DFT results

Formula; Symmetry; System; Theory; Remark; Result; experimental value
Zn2TiSe4 (zinc titanium selenide); I-42m; -; PBEsol; -; "elastic tensor component C33 48.93 GPa; elastic tensor component C44 19.23 GPa; Poisson's ratio (Hill) 0.290; longitudinal sound speed in the polycrystalline material 3.381 km s⁻¹; polycrystalline shear wave velocity 1.837 km s⁻¹; Debye temperature (elastic) 211.2 K"; -
AgCuCdSiS4; I-4; -; GAM; -; enthalpy of formation -0.42 eV/atom; -
PtCuO2 (platinum copper oxide); P2/m; -; SevenNet-l3i5 (machine-learned potential); -; wavenumber of the lowest-lying optical phonon at the Brillouin zone centre (negative if imaginary) 70.17 1/cm; -
CrTiF5; Immm; -; PBEsol; -; enthalpy of formation -2.76 eV/atom; -
barium dititanate (BaTi2O5); Pnma; +0.75% biaxial strain in the (100) plane; PBEsol; -; electron band mass 1.86 m_e; -
Ni9ZnP2 (nickel zinc phosphide); P4/mmm; -; HSE06; -; enthalpy of formation -0.18 eV/atom; -
A15 Nb3Pt; Pm-3n; -3% biaxial strain in the (110) plane, other dimensions held; HSE12s; -; calculated Eg 0.00 eV; unstrained Nb3Pt (A15, Pm-3n): band gap 0 eV (a metal, no gap)
MoRu5 intermetallic; Cmmm; -1% biaxial strain in the (001) plane; r2SCAN; -; atomic volume 13.8 Å³/atom; -
Pb5SnSe4Te2; Pm; -; r2SCAN; -; atomic volume 31.1 Å³/atom; -
La2ZnPtO6; P21/c; -; r2SCAN; -; orientationally averaged effective hole mass (harmonic average) 1.876 m_e; -
Nb3VAu2 intermetallic; Pm; -; HSE06; -; DOS near EF (about ±0.4 eV) 0.516 states/eV per atom; -
B2 TaRu; Pm-3m; at 3 GPa; LAK; -; "DOS near EF (about ±0.2 eV) 1.508 states/eV per atom; Fermi velocity averaged over the Fermi surface 3.418 10⁵ m/s"; -
Ti2Sn intermetallic; P63/mmc; +3% uniaxial strain along [11-20]; r2SCAN; -; "a-axis length 4.724 Å; unit cell dimension c 5.609 Å; D_calc 6.440 g/cm³; nearest-neighbor distance averaged over all atoms 2.759 Å; shortest bond length from Sn to its first coordination sphere 2.736 Å; longest Sn bond length in the first coordination shell 3.120 Å"; unstrained Ti2Sn (Ni2In type, P63/mmc): a = 4.653, c = 5.7 Å
C4H4N8; P21/c; at 1.5 GPa; HSE06+D3; doubtful; orientationally averaged effective hole mass (harmonic average) 3.279 m_e; -
Ni2S (nickel sulfide); Cmcm; -; vdW-DF2; -; DOS near EF (about ±0.2 eV) 1.136 states/eV per atom; -
Sc2Rh4ZnGe (scandium rhodium zinc germanide); R-3m; -; PET-OMat-S (machine-learned potential); -; atomic volume 15.1 Å³/atom; -
tetragonal germanium disulfide; I-42d; -; HSE06; -; calculated Eg 3.89 eV; GeS2 (phase not stated): band gap 3.4 eV
C4Cl6; R-3m; at 4.5 GPa; r²SCAN+D4; -; atomic volume 17.8 Å³/atom; -
Pt7Ni4; P-1; -; PET-OMat-S (machine-learned potential); -; atomic volume 14.0 Å³/atom; -
MgNi5Sn; P4/mmm; on the lattice of MgPd5Sn; PBEsol+SOC; -; "DOS near EF (about ±0.2 eV) 1.302 states/eV per atom; highest spin magnetic moment among all atomic sites 0.361 Bohr magnetons; largest single-atom μ_orb (magnitude) 0.039 Bohr magnetons"; -
Mg2Pd2Ga3 intermetallic; C2/m; -; SevenNet-l3i5 (machine-learned potential); -; bulk modulus B0 81 GPa; -
CH2N4; P1; -; GAM; doubtful; orientationally averaged effective hole mass (harmonic average) 2.362 m_e; -
Co3Pt intermetallic; P-6m2; -; PBEsol; -; "DOS near EF (about ±0.2 eV) 0.923 states/eV per atom; Fermi velocity averaged over the Fermi surface 3.344 10⁵ m/s; electron spin polarization in an energy window around EF -63.56 %; highest spin magnetic moment among all atomic sites 1.740 Bohr magnetons; magnetocrystalline anisotropy energy (MAE, easy axis positive) 0.241 meV/atom; uniaxial magnetocrystalline anisotropy constant Ku (positive for easy axis) 3.252 MJ/m³"; Co3Pt (phase not stated): magnetic anisotropy constant 2 MJ/m³ (K1)
Al4BAs4Sb; R3m; -; r2SCAN; -; "D_calc 4.013 g/cm³; nearest-neighbor distance averaged over all atoms 2.403 Å; a-axis length 3.972 Å; unit cell dimension c 49.07 Å; mean Al-site bond distance (CN = 4) 2.466 Å"; -